DFT-r2SCAN predicts that AcCuSeO6 (space group #149) has an atomic volume of 13.0 Å^3/atom.

GAM gives tantalum ruthenium silicide (TaRu5Si4) (space group #123) ((110) biaxial strain, ε = +1.5%) an atomic volume of 13.0 Å^3/atom.